DFT results

compound  symmetry  system  method  remark  result
m-zirconium(IV) oxide  -  nickel-for-zirconium substitution, charge -1, spin 1/2, about C1 symmetry, nucleus: Zr with 7 O at 2.05 to 2.30 Å, 3.8 Å from the atom with the most spin  PBEsol on HSE06 geometries  -  ∫(ρ↑ − ρ↓) dV over the atom's Voronoi cell -0.001 electrons
amorphous oxide of Ga and Zn in the atomic ratio 2:1  -  O atom (bonded to 1 Ga and 2 Zn; 2.62 Å from the defect) at an O vacancy with one H 2.2 Å away (charge -1; as H on metal; the missing O was bonded to 2 Ga and 1 Zn; the metals nearest to the vacant site are Ga at 1.2 Å, Zn at 1.9 Å, Ga at 2.4 Å, Ga at 2.7 Å and Zn at 3.1 Å)  LAK on r2SCAN geometries  such values missed their lab check; a learned potential made the glass; metals trap two of the electrons  electric quadrupole coupling constant C_Q of the O-17 nucleus 5.77 MHz
α-Al2O3  R-3c  Ga on Al's site next to Hf on Al's site, charge -1  DFT (r2SCAN)  such values missed their lab check, which had only other elements  initial-state Al 2p core-level shift (CLS) in binding energy vs. pristine bulk, mean over 2 atoms 2.9 Å from the defect centre -0.44 eV; initial-state Al 2p core-level shift (CLS) in binding energy vs. pristine bulk, mean over 3 atoms 3.1 Å from the defect centre -0.64 eV
amorphous Si2N2O with 1.7 NH2, 3.4 OH and 3.4 NH per nm²  -  B atom (bonded to 3 Cl, and to O of the surface) of intact adsorbed BCl3, coverage 0.85 per nm²  HSE06 ΔSCF on r2SCAN+rVV10 geometries  not checked against measurements; one small patch, and a learned potential made the glass; the surface is metastable, as it has a lower form; a bond of the surface opens  B 1s BE shift from B with 3 bonded Cl neighbors in BCl3 vapor -2.88 eV